Relaxed structures from a DFT study of Cr at the coincidence interface of Cu(111) with Ru(0001)

They can include metastable forms and reference structures, such as a clean host or a free molecule. Learned potentials proposed many of the starting structures, and made any amorphous part.

A periodic cell (CrCu90Ru48, net moment 2.7 μB), relaxed in r2SCAN with the first 25 atoms held:
139
Lattice="8.8487 2.1895 0 -6.3205 6.5684 0 0 0 23.3596" pbc="T T T"
Ru 1.865 1.82 19.224
Ru -0.64 2.51 19.224
Ru 6.286 2.876 19.211
Ru 3.736 3.631 19.201
Ru 1.248 4.398 19.211
Ru -1.245 5.075 19.206
Ru 5.706 5.415 19.201
Ru -3.764 5.81 19.211
Ru 3.176 6.228 19.201
Ru -6.305 6.564 19.224
Ru 0.625 6.946 19.206
Ru -1.931 7.631 19.206
Cu 0.414 1.442 21.442
Cu 3.009 1.428 21.478
Cu 5.542 1.465 21.459
Cu 1.751 3.516 21.503
Cu -0.872 3.696 21.478
Cu 6.797 3.752 21.503
Cu 0.398 5.747 21.459
Cu -4.779 5.815 21.503
Cu -2.171 5.871 21.459
Cu 1.633 7.959 21.478
Cu 4.341 3.645 21.597
Cu -3.459 3.742 21.597
Cu 2.886 5.696 21.597
Cu 1.687 0.732 0.175
Cu -2.116 2.918 0.222
Cu 0.398 2.892 0.176
Cu 2.967 2.897 0.222
Cu 5.528 2.89 0.231
Cu 8.022 2.885 0.176
Cu 1.649 5.049 0.234
Cu -3.39 5.139 0.234
Cu -0.873 5.097 0.189
Cu -2.088 7.298 0.19
Cu 0.426 7.25 0.19
Cu 2.936 7.263 0.22
Cu 4.212 5.089 0.28
Cu -0.84 2.154 2.26
Cu 1.683 2.174 2.26
Cu 4.228 2.172 2.272
Cu 6.766 2.152 2.264
Cu 0.405 4.345 2.268
Cu 5.489 4.349 2.293
Cu -2.11 4.359 2.273
Cu 2.946 4.352 2.295
Cu -5.881 6.548 2.259
Cu -0.836 6.543 2.255
Cu 1.694 6.535 2.271
Cu -3.361 6.57 2.268
Cu 4.222 6.554 2.295
Cu 0.438 1.433 4.334
Cu 2.96 1.446 4.331
Cu 5.495 1.429 4.316
Cu -3.355 3.618 4.344
Cu -0.836 3.61 4.33
Cu 1.687 3.624 4.34
Cu 4.224 3.623 4.343
Cu 6.761 3.611 4.336
Cu -4.611 5.823 4.336
Cu -2.092 5.813 4.32
Cu 0.437 5.809 4.318
Cu 2.966 5.815 4.345
Cu 1.713 8.002 4.323
Cu 1.715 0.711 6.409
Cu -2.088 2.866 6.401
Cu 0.433 2.884 6.412
Cu 2.953 2.904 6.404
Cu 5.491 2.878 6.384
Cu 8.037 2.886 6.405
Cu -3.339 5.074 6.391
Cu -0.816 5.069 6.364
Cu 1.709 5.088 6.396
Cu 4.234 5.078 6.409
Cu -2.09 7.27 6.371
Cu 0.456 7.272 6.363
Cu 2.992 7.282 6.391
Cu 4.191 2.155 8.427
Cu 6.756 2.155 8.432
Cu -2.055 4.306 8.432
Cu 0.467 4.357 8.449
Cu -0.801 6.533 8.375
Cu 1.75 6.575 8.427
Cu -0.826 2.14 8.505
Cu 1.698 2.167 8.498
Cu 5.486 4.317 8.468
Cu 2.977 4.375 8.487
Cu -5.851 6.55 8.484
Cu -3.332 6.508 8.452
Cu 4.265 6.531 8.47
Cu 5.397 1.407 10.418
Cu -1.957 5.735 10.428
Cu 0.52 5.919 10.431
Cu 2.923 1.296 10.53
Cu -0.659 3.632 10.54
Cu 6.707 3.57 10.546
Cu 1.661 8.092 10.519
Cu 0.445 1.431 10.595
Cu 1.77 3.649 10.559
Cu 4.167 3.551 10.561
Cu -4.608 5.765 10.551
Cu 2.973 5.882 10.575
Cr -3.278 3.562 10.662
Ru 1.47 0.368 12.817
Ru 3.39 2.189 12.824
Ru 0.814 2.884 12.814
Ru 7.822 3.242 12.817
Ru -1.699 3.637 12.831
Ru 5.289 3.99 12.82
Ru 2.735 4.687 12.827
Ru 0.186 5.414 12.834
Ru -2.35 6.21 12.826
Ru 4.589 6.568 12.814
Ru 2.11 7.24 12.834
Ru -0.385 8.007 12.834
Ru 1.894 1.807 14.942
Ru -0.641 2.528 14.95
Ru 6.319 2.899 14.941
Ru 1.26 4.354 14.938
Ru -1.281 5.087 14.922
Ru -3.799 5.816 14.949
Ru 0.631 6.905 14.921
Ru -1.898 7.65 14.917
Ru 2.528 8.729 14.946
Ru 3.79 3.636 14.952
Ru 5.675 5.449 14.951
Ru 3.159 6.173 14.97
Ru 3.364 2.167 17.096
Ru 0.835 2.904 17.097
Ru 7.787 3.257 17.102
Ru -1.69 3.627 17.1
Ru 5.258 3.985 17.118
Ru 2.728 4.729 17.12
Ru 0.2 5.459 17.075
Ru -2.314 6.185 17.082
Ru 4.64 6.548 17.117
Ru -4.846 6.915 17.101
Ru 2.098 7.28 17.1
Ru -0.43 7.999 17.076

A periodic cell (CrCu90Ru48, net moment 2.9 μB), relaxed in r2SCAN with the first 25 atoms held:
139
Lattice="8.8487 2.1895 0 -6.3205 6.5684 0 0 0 23.3596" pbc="T T T"
Ru 1.865 1.82 19.224
Ru -0.64 2.51 19.224
Ru 6.286 2.876 19.211
Ru 3.736 3.631 19.201
Ru 1.248 4.398 19.211
Ru -1.245 5.075 19.206
Ru 5.706 5.415 19.201
Ru -3.764 5.81 19.211
Ru 3.176 6.228 19.201
Ru -6.305 6.564 19.224
Ru 0.625 6.946 19.206
Ru -1.931 7.631 19.206
Cu 0.414 1.442 21.442
Cu 3.009 1.428 21.478
Cu 5.542 1.465 21.459
Cu 1.751 3.516 21.503
Cu -0.872 3.696 21.478
Cu 6.797 3.752 21.503
Cu 0.398 5.747 21.459
Cu -4.779 5.815 21.503
Cu -2.171 5.871 21.459
Cu 1.633 7.959 21.478
Cu 4.341 3.645 21.597
Cu -3.459 3.742 21.597
Cu 2.886 5.696 21.597
Cu 1.691 0.739 0.175
Cu -2.111 2.926 0.221
Cu 0.403 2.899 0.177
Cu 2.971 2.904 0.222
Cu 5.533 2.897 0.232
Cu 8.027 2.893 0.175
Cu -3.386 5.145 0.233
Cu -0.869 5.105 0.191
Cu 1.653 5.057 0.235
Cu -2.083 7.305 0.189
Cu 0.43 7.257 0.19
Cu 2.939 7.269 0.222
Cu 4.216 5.096 0.278
Cu -0.832 2.169 2.26
Cu 1.691 2.188 2.26
Cu 4.237 2.184 2.27
Cu 6.776 2.166 2.263
Cu -2.102 4.373 2.274
Cu 0.412 4.359 2.269
Cu 2.954 4.366 2.293
Cu 5.497 4.364 2.291
Cu 1.7 6.548 2.274
Cu -5.873 6.562 2.258
Cu -3.353 6.583 2.266
Cu -0.828 6.558 2.258
Cu 4.229 6.567 2.294
Cu 0.449 1.455 4.332
Cu 2.973 1.464 4.327
Cu 5.511 1.453 4.317
Cu -3.344 3.639 4.345
Cu -0.825 3.632 4.333
Cu 1.698 3.646 4.339
Cu 4.236 3.64 4.338
Cu 6.772 3.633 4.332
Cu -4.599 5.842 4.334
Cu -2.081 5.834 4.321
Cu 0.444 5.828 4.325
Cu 2.976 5.834 4.344
Cu 1.726 8.021 4.325
Cu 1.731 0.736 6.402
Cu -2.073 2.895 6.405
Cu 0.449 2.915 6.411
Cu 2.968 2.927 6.396
Cu 5.51 2.912 6.386
Cu 8.053 2.916 6.396
Cu -3.323 5.1 6.393
Cu -0.808 5.095 6.378
Cu 1.72 5.115 6.399
Cu 4.248 5.097 6.4
Cu -2.066 7.3 6.364
Cu 0.476 7.301 6.369
Cu 3.01 7.304 6.394
Cu 4.219 2.199 8.418
Cu 6.779 2.201 8.431
Cu -2.047 4.337 8.449
Cu -3.301 6.552 8.439
Cu -0.772 6.572 8.383
Cu 1.779 6.609 8.44
Cu -0.8 2.177 8.498
Cu 1.715 2.196 8.488
Cu 0.479 4.394 8.46
Cu 2.985 4.396 8.475
Cu 5.503 4.359 8.475
Cu 4.288 6.549 8.464
Cu -5.83 6.582 8.477
Cu 5.423 1.467 10.413
Cu -1.915 5.765 10.431
Cu 0.563 5.962 10.45
Cu 2.968 1.391 10.502
Cu -0.66 3.67 10.547
Cu 1.659 8.144 10.517
Cu 0.456 1.477 10.593
Cu -3.24 3.585 10.575
Cu 4.194 3.627 10.563
Cu 1.773 3.676 10.56
Cu 6.724 3.659 10.552
Cr -4.529 5.781 10.638
Cu 3.021 5.868 10.569
Ru 1.455 0.379 12.806
Ru 3.394 2.196 12.831
Ru 0.821 2.883 12.819
Ru 7.814 3.243 12.817
Ru -1.714 3.623 12.831
Ru 5.293 4.003 12.831
Ru 2.732 4.683 12.834
Ru 0.177 5.41 12.832
Ru -2.351 6.207 12.825
Ru 4.606 6.53 12.825
Ru 2.116 7.234 12.815
Ru -0.384 7.995 12.831
Ru -0.641 2.527 14.944
Ru 6.317 2.894 14.934
Ru 1.259 4.356 14.94
Ru -1.282 5.083 14.918
Ru -3.802 5.813 14.938
Ru 0.63 6.903 14.922
Ru -1.901 7.646 14.912
Ru 2.527 8.726 14.943
Ru 1.895 1.809 14.955
Ru 3.79 3.634 14.959
Ru 5.678 5.445 14.973
Ru 3.159 6.176 14.962
Ru 3.366 2.165 17.102
Ru 0.833 2.904 17.098
Ru 7.787 3.256 17.1
Ru -1.687 3.627 17.101
Ru 5.258 3.981 17.116
Ru 2.727 4.73 17.116
Ru 0.199 5.458 17.074
Ru -2.315 6.184 17.08
Ru 4.639 6.549 17.119
Ru -4.845 6.913 17.1
Ru 2.099 7.279 17.103
Ru -0.43 7.999 17.075

A periodic cell (CrCu90Ru48, net moment 3 μB), relaxed in r2SCAN with the first 25 atoms held:
139
Lattice="8.8487 2.1895 0 -6.3205 6.5684 0 0 0 23.3596" pbc="T T T"
Ru 1.865 1.82 19.224
Ru -0.64 2.51 19.224
Ru 6.286 2.876 19.211
Ru 3.736 3.631 19.201
Ru 1.248 4.398 19.211
Ru -1.245 5.075 19.206
Ru 5.706 5.415 19.201
Ru -3.764 5.81 19.211
Ru 3.176 6.228 19.201
Ru -6.305 6.564 19.224
Ru 0.625 6.946 19.206
Ru -1.931 7.631 19.206
Cu 0.414 1.442 21.442
Cu 3.009 1.428 21.478
Cu 5.542 1.465 21.459
Cu 1.751 3.516 21.503
Cu -0.872 3.696 21.478
Cu 6.797 3.752 21.503
Cu 0.398 5.747 21.459
Cu -4.779 5.815 21.503
Cu -2.171 5.871 21.459
Cu 1.633 7.959 21.478
Cu 4.341 3.645 21.597
Cu -3.459 3.742 21.597
Cu 2.886 5.696 21.597
Cu 1.697 0.734 0.175
Cu -2.105 2.921 0.221
Cu 0.408 2.894 0.177
Cu 2.977 2.899 0.221
Cu 5.539 2.893 0.23
Cu 8.033 2.888 0.175
Cu -3.379 5.141 0.233
Cu -0.863 5.1 0.191
Cu 1.658 5.052 0.234
Cu -2.078 7.301 0.19
Cu 0.436 7.252 0.191
Cu 2.946 7.264 0.221
Cu 4.222 5.091 0.279
Cu -0.821 2.159 2.26
Cu 1.703 2.177 2.259
Cu 4.248 2.178 2.269
Cu 6.787 2.157 2.263
Cu 0.423 4.349 2.268
Cu -2.091 4.364 2.274
Cu 2.964 4.357 2.292
Cu 5.509 4.354 2.292
Cu -0.818 6.549 2.257
Cu 1.711 6.539 2.273
Cu -5.862 6.552 2.258
Cu -3.342 6.573 2.267
Cu 4.24 6.558 2.294
Cu 0.466 1.438 4.331
Cu 5.525 1.439 4.317
Cu 2.992 1.452 4.326
Cu -3.328 3.625 4.346
Cu -0.809 3.618 4.332
Cu 1.714 3.628 4.334
Cu 4.25 3.633 4.339
Cu 6.79 3.618 4.335
Cu -4.583 5.828 4.334
Cu -2.065 5.819 4.324
Cu 0.46 5.814 4.322
Cu 2.993 5.821 4.345
Cu 1.741 8.007 4.324
Cu 1.76 0.719 6.396
Cu -2.05 2.874 6.404
Cu 0.47 2.889 6.405
Cu 2.991 2.913 6.395
Cu 5.526 2.898 6.38
Cu 8.078 2.891 6.402
Cu -3.303 5.08 6.396
Cu -0.786 5.075 6.377
Cu 1.739 5.092 6.389
Cu 4.268 5.089 6.411
Cu -2.044 7.282 6.371
Cu 0.491 7.281 6.365
Cu 3.03 7.287 6.395
Cu 4.241 2.178 8.421
Cu 6.795 2.178 8.426
Cu -2.016 4.307 8.447
Cu 0.502 4.352 8.446
Cu -3.265 6.524 8.441
Cu -0.75 6.54 8.39
Cu 1.795 6.58 8.428
Cu -0.771 2.137 8.499
Cu 1.752 2.177 8.482
Cu 5.523 4.345 8.474
Cu 3.008 4.383 8.479
Cu 4.309 6.542 8.481
Cu -5.781 6.558 8.478
Cu 5.44 1.417 10.409
Cu -1.904 5.715 10.449
Cu 0.582 5.87 10.427
Cu 2.989 1.318 10.514
Cu -0.644 3.623 10.547
Cu 6.719 3.679 10.546
Cu -4.472 5.765 10.547
Cu 0.524 1.478 10.584
Cu -3.244 3.605 10.578
Cu 4.215 3.585 10.56
Cu 1.813 3.657 10.562
Cu 3.077 5.871 10.583
Cr 1.728 8.131 10.606
Ru 1.46 0.36 12.801
Ru 3.385 2.191 12.825
Ru 0.818 2.893 12.816
Ru 7.809 3.257 12.805
Ru -1.72 3.628 12.828
Ru 5.287 4.007 12.83
Ru 2.731 4.689 12.836
Ru 0.171 5.415 12.831
Ru -2.359 6.22 12.829
Ru 4.606 6.552 12.833
Ru 2.102 7.218 12.822
Ru -0.389 8.008 12.835
Ru 1.887 1.807 14.933
Ru 6.316 2.899 14.933
Ru 1.257 4.359 14.94
Ru -1.284 5.088 14.92
Ru -3.807 5.816 14.936
Ru 0.627 6.907 14.929
Ru -1.905 7.649 14.921
Ru 2.524 8.731 14.94
Ru -0.644 2.535 14.952
Ru 3.786 3.634 14.954
Ru 5.675 5.45 14.96
Ru 3.161 6.175 14.984
Ru 3.361 2.168 17.095
Ru 0.833 2.903 17.098
Ru 7.785 3.258 17.1
Ru -1.69 3.629 17.098
Ru 5.256 3.984 17.116
Ru 2.725 4.728 17.118
Ru 0.196 5.459 17.08
Ru -2.318 6.186 17.076
Ru 4.639 6.55 17.122
Ru -4.846 6.915 17.102
Ru 2.097 7.282 17.1
Ru -0.432 8.002 17.08

A periodic cell (CrCu90Ru48, net moment 2.7 μB), relaxed in r2SCAN with the first 25 atoms held:
139
Lattice="8.8487 2.1895 0 -6.3205 6.5684 0 0 0 23.3596" pbc="T T T"
Ru 1.865 1.82 19.224
Ru -0.64 2.51 19.224
Ru 6.286 2.876 19.211
Ru 3.736 3.631 19.201
Ru 1.248 4.398 19.211
Ru -1.245 5.075 19.206
Ru 5.706 5.415 19.201
Ru -3.764 5.81 19.211
Ru 3.176 6.228 19.201
Ru -6.305 6.564 19.224
Ru 0.625 6.946 19.206
Ru -1.931 7.631 19.206
Cu 0.414 1.442 21.442
Cu 3.009 1.428 21.478
Cu 5.542 1.465 21.459
Cu 1.751 3.516 21.503
Cu -0.872 3.696 21.478
Cu 6.797 3.752 21.503
Cu 0.398 5.747 21.459
Cu -4.779 5.815 21.503
Cu -2.171 5.871 21.459
Cu 1.633 7.959 21.478
Cu 4.341 3.645 21.597
Cu -3.459 3.742 21.597
Cu 2.886 5.696 21.597
Cu 1.685 0.74 0.175
Cu -2.118 2.926 0.221
Cu 0.396 2.899 0.177
Cu 2.965 2.905 0.221
Cu 5.526 2.898 0.234
Cu 8.02 2.893 0.177
Cu -3.393 5.146 0.233
Cu -0.875 5.105 0.192
Cu 1.646 5.058 0.234
Cu -2.09 7.306 0.191
Cu 0.423 7.258 0.191
Cu 2.932 7.27 0.222
Cu 4.21 5.097 0.279
Cu -0.846 2.171 2.26
Cu 1.679 2.188 2.26
Cu 4.223 2.187 2.273
Cu 6.763 2.166 2.266
Cu -2.116 4.375 2.275
Cu 0.4 4.36 2.269
Cu 2.941 4.367 2.294
Cu 5.485 4.365 2.293
Cu 1.687 6.549 2.275
Cu -5.886 6.563 2.259
Cu -3.366 6.583 2.268
Cu -0.841 6.56 2.259
Cu 4.216 6.568 2.295
Cu 0.429 1.456 4.329
Cu 2.954 1.466 4.33
Cu 5.489 1.452 4.322
Cu -3.364 3.641 4.346
Cu -0.844 3.635 4.333
Cu 1.681 3.646 4.338
Cu 4.217 3.646 4.344
Cu 6.753 3.631 4.334
Cu -4.618 5.844 4.337
Cu -2.1 5.835 4.325
Cu 0.425 5.829 4.325
Cu 2.957 5.835 4.346
Cu 1.707 8.021 4.326
Cu 1.704 0.742 6.402
Cu -2.099 2.893 6.397
Cu 0.423 2.919 6.406
Cu 2.944 2.932 6.399
Cu 5.482 2.909 6.39
Cu 8.03 2.913 6.397
Cu -3.347 5.102 6.398
Cu -0.833 5.1 6.384
Cu 1.695 5.116 6.397
Cu 4.225 5.107 6.41
Cu -2.098 7.299 6.376
Cu 0.446 7.299 6.37
Cu 2.988 7.307 6.397
Cu 4.175 2.195 8.428
Cu 6.754 2.198 8.43
Cu -2.075 4.329 8.448
Cu -0.819 6.577 8.404
Cu 1.747 6.611 8.431
Cu -0.827 2.169 8.484
Cu 1.679 2.211 8.486
Cu 5.472 4.349 8.472
Cu 0.444 4.404 8.459
Cu 2.957 4.406 8.479
Cu -5.86 6.582 8.479
Cu -3.345 6.551 8.453
Cu 4.263 6.56 8.478
Cu 5.396 1.515 10.41
Cu 0.544 5.981 10.443
Cu 2.887 1.371 10.516
Cu -0.672 3.619 10.528
Cu -4.633 5.775 10.541
Cu 1.637 8.154 10.525
Cu 0.443 1.446 10.588
Cu -3.32 3.568 10.56
Cu 4.147 3.622 10.568
Cu 1.743 3.703 10.559
Cu 6.707 3.68 10.55
Cr -1.994 5.741 10.594
Cu 2.998 5.9 10.575
Ru 3.398 2.188 12.829
Ru 0.826 2.874 12.81
Ru 7.817 3.245 12.809
Ru -1.724 3.626 12.813
Ru 5.293 3.996 12.823
Ru 2.736 4.69 12.829
Ru 0.182 5.402 12.823
Ru 4.615 6.563 12.816
Ru -4.847 6.929 12.812
Ru 2.113 7.235 12.816
Ru -0.387 7.991 12.826
Ru -2.348 6.216 12.87
Ru 1.894 1.805 14.943
Ru -0.64 2.528 14.937
Ru 6.319 2.897 14.931
Ru 1.262 4.35 14.938
Ru -1.275 5.078 14.935
Ru 0.633 6.9 14.914
Ru -1.895 7.652 14.947
Ru 2.527 8.727 14.933
Ru 3.791 3.634 14.953
Ru 5.676 5.448 14.951
Ru -3.804 5.811 14.966
Ru 3.16 6.174 14.955
Ru 3.362 2.169 17.103
Ru 0.833 2.902 17.097
Ru 7.788 3.256 17.095
Ru -1.689 3.624 17.1
Ru 5.259 3.983 17.113
Ru 2.728 4.73 17.114
Ru 0.203 5.458 17.078
Ru -2.314 6.183 17.081
Ru 4.638 6.543 17.121
Ru -4.848 6.915 17.102
Ru 2.1 7.279 17.094
Ru -0.424 8 17.081

A periodic cell (CrCu90Ru48, net moment 2.8 μB), relaxed in r2SCAN with the first 25 atoms held:
139
Lattice="8.8487 2.1895 0 -6.3205 6.5684 0 0 0 23.3596" pbc="T T T"
Ru 1.865 1.82 19.224
Ru -0.64 2.51 19.224
Ru 6.286 2.876 19.211
Ru 3.736 3.631 19.201
Ru 1.248 4.398 19.211
Ru -1.245 5.075 19.206
Ru 5.706 5.415 19.201
Ru -3.764 5.81 19.211
Ru 3.176 6.228 19.201
Ru -6.305 6.564 19.224
Ru 0.625 6.946 19.206
Ru -1.931 7.631 19.206
Cu 0.414 1.442 21.442
Cu 3.009 1.428 21.478
Cu 5.542 1.465 21.459
Cu 1.751 3.516 21.503
Cu -0.872 3.696 21.478
Cu 6.797 3.752 21.503
Cu 0.398 5.747 21.459
Cu -4.779 5.815 21.503
Cu -2.171 5.871 21.459
Cu 1.633 7.959 21.478
Cu 4.341 3.645 21.597
Cu -3.459 3.742 21.597
Cu 2.886 5.696 21.597
Cu 1.684 0.737 0.175
Cu -2.119 2.924 0.22
Cu 0.395 2.897 0.175
Cu 2.965 2.901 0.22
Cu 5.525 2.894 0.232
Cu 8.018 2.89 0.175
Cu -3.393 5.144 0.232
Cu -0.876 5.102 0.189
Cu 1.645 5.054 0.233
Cu -2.091 7.303 0.19
Cu 0.423 7.255 0.19
Cu 2.931 7.267 0.22
Cu 4.209 5.094 0.278
Cu -0.847 2.164 2.257
Cu 1.677 2.183 2.257
Cu 4.222 2.181 2.272
Cu 6.761 2.16 2.265
Cu -2.117 4.369 2.272
Cu 0.398 4.355 2.266
Cu 2.94 4.36 2.291
Cu 5.484 4.359 2.29
Cu 1.686 6.544 2.272
Cu -5.889 6.557 2.258
Cu -3.368 6.578 2.266
Cu -0.843 6.554 2.256
Cu 4.213 6.564 2.291
Cu 0.427 1.447 4.327
Cu 5.487 1.444 4.321
Cu 2.951 1.459 4.326
Cu -3.368 3.634 4.339
Cu -0.846 3.626 4.327
Cu 1.678 3.638 4.334
Cu 4.218 3.638 4.338
Cu 6.752 3.624 4.333
Cu -4.623 5.835 4.333
Cu -2.102 5.828 4.321
Cu 0.424 5.823 4.322
Cu 2.956 5.825 4.339
Cu 1.703 8.012 4.326
Cu 1.699 0.728 6.398
Cu -2.104 2.889 6.39
Cu 0.422 2.904 6.399
Cu 2.948 2.922 6.389
Cu 5.483 2.903 6.39
Cu 8.025 2.901 6.398
Cu -3.354 5.092 6.391
Cu -0.835 5.087 6.373
Cu 1.694 5.104 6.392
Cu 4.223 5.096 6.406
Cu -2.102 7.292 6.372
Cu 0.442 7.289 6.372
Cu 2.98 7.289 6.39
Cu 4.187 2.188 8.429
Cu 6.746 2.188 8.44
Cu -2.08 4.328 8.435
Cu 0.45 4.375 8.445
Cu -3.356 6.538 8.44
Cu -0.825 6.558 8.389
Cu 1.731 6.587 8.434
Cu -0.837 2.17 8.475
Cu 1.696 2.191 8.473
Cu 2.96 4.392 8.474
Cu 5.471 4.352 8.474
Cu 4.252 6.545 8.474
Cu -5.869 6.553 8.473
Cu 5.385 1.443 10.427
Cu -2.013 5.745 10.432
Cu 0.489 5.936 10.438
Cu 2.952 1.321 10.516
Cu -0.71 3.692 10.527
Cu 6.672 3.653 10.55
Cu -4.579 5.75 10.549
Cu 1.602 8.097 10.521
Cr 0.436 1.448 10.641
Cu -3.297 3.592 10.573
Cu 4.153 3.616 10.57
Cu 1.748 3.703 10.551
Cu 2.986 5.901 10.575
Ru 3.392 2.191 12.823
Ru 0.816 2.892 12.804
Ru 7.811 3.236 12.805
Ru -1.72 3.627 12.824
Ru 5.294 4 12.83
Ru 2.734 4.69 12.83
Ru 0.188 5.41 12.84
Ru -2.345 6.21 12.841
Ru 4.609 6.559 12.831
Ru -4.837 6.93 12.807
Ru 2.115 7.238 12.823
Ru -0.383 8.004 12.839
Ru 1.892 1.808 14.939
Ru -0.642 2.527 14.94
Ru -1.275 5.081 14.92
Ru 0.635 6.907 14.92
Ru -1.9 7.648 14.917
Ru 2.529 8.731 14.94
Ru 6.312 2.897 14.954
Ru 3.786 3.635 14.956
Ru 1.264 4.359 14.957
Ru 5.678 5.445 14.957
Ru -3.796 5.811 14.957
Ru 3.164 6.178 14.96
Ru 3.364 2.167 17.1
Ru 0.834 2.903 17.099
Ru 7.788 3.257 17.099
Ru -1.688 3.627 17.101
Ru 5.257 3.985 17.117
Ru 2.729 4.731 17.117
Ru 0.199 5.46 17.076
Ru -2.313 6.185 17.079
Ru 4.639 6.547 17.118
Ru -4.845 6.914 17.1
Ru 2.1 7.28 17.101
Ru -0.43 7.998 17.078

A periodic cell (CrCu90Ru48, net moment 3.8 μB), relaxed in r2SCAN with the first 25 atoms held:
139
Lattice="8.8487 2.1895 0 -6.3205 6.5684 0 0 0 23.3596" pbc="T T T"
Ru 1.865 1.82 19.224
Ru -0.64 2.51 19.224
Ru 6.286 2.876 19.211
Ru 3.736 3.631 19.201
Ru 1.248 4.398 19.211
Ru -1.245 5.075 19.206
Ru 5.706 5.415 19.201
Ru -3.764 5.81 19.211
Ru 3.176 6.228 19.201
Ru -6.305 6.564 19.224
Ru 0.625 6.946 19.206
Ru -1.931 7.631 19.206
Cu 0.414 1.442 21.442
Cu 3.009 1.428 21.478
Cu 5.542 1.465 21.459
Cu 1.751 3.516 21.503
Cu -0.872 3.696 21.478
Cu 6.797 3.752 21.503
Cu 0.398 5.747 21.459
Cu -4.779 5.815 21.503
Cu -2.171 5.871 21.459
Cu 1.633 7.959 21.478
Cu 4.341 3.645 21.597
Cu -3.459 3.742 21.597
Cu 2.886 5.696 21.597
Cu 1.682 0.738 0.174
Cu -2.121 2.925 0.22
Cu 0.393 2.898 0.175
Cu 2.963 2.901 0.218
Cu 5.524 2.897 0.23
Cu 8.017 2.892 0.174
Cu -3.396 5.144 0.231
Cu -0.878 5.103 0.19
Cu 1.642 5.055 0.232
Cu -2.093 7.304 0.19
Cu 0.42 7.256 0.19
Cu 2.929 7.268 0.219
Cu 4.205 5.095 0.276
Cu -0.852 2.168 2.257
Cu 1.673 2.185 2.255
Cu 4.222 2.184 2.267
Cu 6.757 2.164 2.263
Cu -2.121 4.371 2.274
Cu 0.393 4.357 2.268
Cu 2.935 4.359 2.288
Cu 5.476 4.364 2.288
Cu 1.681 6.545 2.27
Cu -5.893 6.559 2.254
Cu -3.371 6.58 2.263
Cu -0.847 6.556 2.258
Cu 4.21 6.565 2.29
Cu 5.484 1.45 4.32
Cu 0.42 1.45 4.323
Cu 2.952 1.464 4.315
Cu -3.375 3.639 4.344
Cu -0.853 3.629 4.333
Cu 1.669 3.637 4.335
Cu 4.209 3.64 4.34
Cu 6.739 3.633 4.324
Cu -4.629 5.838 4.327
Cu -2.11 5.832 4.323
Cu 0.417 5.826 4.324
Cu 2.948 5.822 4.331
Cu 1.696 8.016 4.319
Cu 1.707 0.74 6.378
Cu -2.115 2.896 6.399
Cu 0.409 2.901 6.409
Cu 2.936 2.926 6.393
Cu 5.471 2.908 6.389
Cu 8.001 2.914 6.381
Cu -3.368 5.102 6.396
Cu -0.844 5.093 6.377
Cu 1.681 5.099 6.39
Cu 4.213 5.096 6.405
Cu -2.099 7.299 6.369
Cu 0.44 7.297 6.375
Cu 2.969 7.279 6.374
Cu 4.161 2.199 8.432
Cu -2.088 4.336 8.439
Cu -3.321 6.551 8.443
Cu -0.827 6.564 8.393
Cu 1.709 6.562 8.434
Cu -0.864 2.188 8.497
Cu 1.679 2.233 8.49
Cu 6.702 2.181 8.453
Cu 5.463 4.346 8.479
Cu 0.427 4.384 8.452
Cu 2.951 4.405 8.479
Cu 4.266 6.53 8.483
Cr -5.87 6.562 8.505
Cu 5.323 1.451 10.442
Cu -2.014 5.733 10.437
Cu 0.475 5.962 10.446
Cu 2.866 1.342 10.518
Cu -0.704 3.661 10.539
Cu 0.412 1.469 10.618
Cu -3.302 3.591 10.578
Cu 4.139 3.63 10.571
Cu 1.728 3.706 10.561
Cu 6.68 3.662 10.557
Cu -4.567 5.755 10.587
Cu 2.966 5.923 10.574
Cu 1.579 8.136 10.57
Ru 1.47 0.366 12.819
Ru 3.398 2.188 12.821
Ru 0.824 2.882 12.82
Ru 7.818 3.244 12.819
Ru -1.718 3.628 12.83
Ru 5.292 4 12.828
Ru 2.739 4.691 12.828
Ru 0.187 5.406 12.837
Ru -2.344 6.213 12.837
Ru 4.609 6.552 12.838
Ru 2.117 7.236 12.836
Ru -0.375 7.999 12.835
Ru 1.897 1.807 14.939
Ru -0.64 2.529 14.942
Ru 6.317 2.897 14.938
Ru 1.264 4.354 14.942
Ru -1.276 5.083 14.92
Ru -3.798 5.815 14.94
Ru 0.635 6.903 14.923
Ru -1.897 7.648 14.92
Ru 2.529 8.73 14.945
Ru 3.791 3.632 14.958
Ru 5.677 5.447 14.959
Ru 3.163 6.173 14.967
Ru 3.365 2.166 17.099
Ru 0.835 2.902 17.098
Ru 7.788 3.257 17.099
Ru -1.687 3.627 17.099
Ru 5.258 3.983 17.117
Ru 2.728 4.729 17.117
Ru 0.2 5.458 17.077
Ru -2.314 6.184 17.079
Ru 4.64 6.548 17.119
Ru -4.844 6.914 17.1
Ru 2.1 7.279 17.1
Ru -0.429 7.999 17.078
